Computed values

1. Cs2AgCl7 (C2/m, No. 12), neutral V_Cl center (4-fold site), supercell of 30 atoms: mTASK net spin magnetization integrated over the cell 1.001 Bohr magnetons, largest local magnetic moment (spin contribution) 0.153 Bohr magnetons
2. Sn2TiO4 (P42/mbc, No. 135), Br_O center (next to 1 Sn and 2 Ti), 1/16 substitution: PBEsol+U net spin magnetization integrated over the cell 1 Bohr magnetons, largest local magnetic moment (spin contribution) 0.458 Bohr magnetons
3. Li3NbO4 (I-43m), Si substituting for Li, 1 in 12: r2SCAN meta-GGA net spin magnetization integrated over the cell 1 Bohr magnetons, largest local magnetic moment (spin contribution) 0.328 Bohr magnetons
4. ordered Cd0.8Hg0.2Se0.4Te0.6 (Cm, No. 8), Bi_Te center (site 2 of 3), 1/9 substitution: DFT-LDA (remark: doubtful: the moment doesn't fit the electron count, so bands are partly filled on this k-mesh) net spin magnetization integrated over the cell 0.556 Bohr magnetons, largest local magnetic moment (spin contribution) 0.087 Bohr magnetons
5. ZnCdTe2 (R3m), In substituting for Zn, 1 in 7: vdW-DF-cx (remark: doubtful) net spin magnetization integrated over the cell 0.247 Bohr magnetons, largest local magnetic moment (spin contribution) 0.058 Bohr magnetons
6. Ag2NiO2 (R-3m), N substituting for O, 12.5% N: HSE06 hybrid DFT (remark: doubtful) net spin magnetization integrated over the cell 2.375 Bohr magnetons
7. ordered Mg0.25Zn0.75S0.5Te0.5 (Pm, No. 6), As_Te center (next to 2 Mg and 2 Zn), 12.5% As-doped: GGA-PBEsol (remark: doubtful: the moment doesn't fit the electron count, so bands are partly filled on this k-mesh) net spin magnetization integrated over the cell 0.556 Bohr magnetons, largest local magnetic moment (spin contribution) 0.122 Bohr magnetons
8. alpha-sodium monouranate, Sr_Na center, 1/8 substitution: r2SCAN meta-GGA net spin magnetization integrated over the cell 1 Bohr magnetons, largest local magnetic moment (spin contribution) 0.242 Bohr magnetons
9. Ca3PBr3 (Pm-3m, No. 221), Cu_Ca center, 4.76% Cu-doped: PBEsol+D3(BJ) (remark: doubtful: the moment doesn't fit the electron count, so bands are partly filled on this k-mesh) net spin magnetization integrated over the cell 0.870 Bohr magnetons, largest local magnetic moment (spin contribution) 0.569 Bohr magnetons
10. K2S2O5 (P21/m, No. 11), N_O center (site 1 of 3), 1/20 substitution: vdW-DF-C09 net spin magnetization integrated over the cell 1 Bohr magnetons, largest local magnetic moment (spin contribution) 0.339 Bohr magnetons
11. ordered Na2AgP0.5Sb0.5 (Amm2, No. 38), Ge_Sb center, 1/4 substitution: TM net spin magnetization integrated over the cell 0.924 Bohr magnetons, largest local magnetic moment (spin contribution) 0.190 Bohr magnetons
12. wurtz-stannite Cu2FeSiS4, Ge_Si center, 1/4 substitution: r2SCAN meta-GGA net spin magnetization integrated over the cell 16 Bohr magnetons, largest local magnetic moment (spin contribution) 3.320 Bohr magnetons
13. ordered Mg0.25Cd0.75S0.5Se0.5 (Fmm2, No. 42), As_S center, 1/8 substitution: SOGGA net spin magnetization integrated over the cell 0.999 Bohr magnetons, largest local magnetic moment (spin contribution) 0.250 Bohr magnetons
14. In2AlPAs2 (P3m1, No. 156), Si_As center (site 3 of 4), 1/16 substitution: GGA-PBEsol (remark: doubtful: the moment doesn't fit the electron count, so bands are partly filled on this k-mesh) net spin magnetization integrated over the cell 0.556 Bohr magnetons, largest local magnetic moment (spin contribution) 0.091 Bohr magnetons
15. tetragonal barium molybdate(VI), Sb_Mo center, 1/8 substitution: TASK net spin magnetization integrated over the cell 1.023 Bohr magnetons, largest local magnetic moment (spin contribution) 0.179 Bohr magnetons
16. AgBSe2, Ge_B center in a sheet, 1/8 substitution: r²SCAN+D3(BJ) net spin magnetization integrated over the cell 1 Bohr magnetons, largest local magnetic moment (spin contribution) 0.137 Bohr magnetons
17. α-trisilicon tetranitride, Nb_Si center (site 2 of 2), 1/24 substitution: MS1 net spin magnetization integrated over the cell 1.001 Bohr magnetons
18. Cs2PtF6 (P-3m1), Sr substituting for Cs, 16.7% Sr: GGA-PBEsol net spin magnetization integrated over the cell 0.999 Bohr magnetons, largest local magnetic moment (spin contribution) 0.205 Bohr magnetons
19. Al2O3 (Pbcn), V substituting for Al, 12.5% V: GGA-PBEsol net spin magnetization integrated over the cell 2 Bohr magnetons, largest local magnetic moment (spin contribution) 1.545 Bohr magnetons
20. Ca3Gd4O9 (R3, No. 146), Sr_Ca center (site 3 of 3), 1/6 substitution: r2SCAN meta-GGA net spin magnetization integrated over the cell 56 Bohr magnetons, largest local magnetic moment (spin contribution) 6.765 Bohr magnetons
21. MnCr2TeO8 (Cmmm), neutral O vacancy (next to 2 Cr and 1 Mn), 24-atom cell: HISS (remark: not the ground state) net spin magnetization integrated over the cell 18 Bohr magnetons, largest local magnetic moment (spin contribution) 3.365 Bohr magnetons
22. low cordierite Mg2Al4Si5O18, neutral V_Al center (site 2 of 2), supercell of 58 atoms: TASK net spin magnetization integrated over the cell 3 Bohr magnetons, largest local magnetic moment (spin contribution) 0.756 Bohr magnetons
23. NbMoSeTe3 (P3m1, No. 156), vanadium substitutional on Nb, 1/4 substitution: HSE12 net spin magnetization integrated over the cell 2.001 Bohr magnetons, largest local magnetic moment (spin contribution) 2.053 Bohr magnetons
24. CaCuPtO4 (Imma), Cl substituting for O (4-fold site), 1 in 16: LDA+U net spin magnetization integrated over the cell 3 Bohr magnetons, largest local magnetic moment (spin contribution) 0.532 Bohr magnetons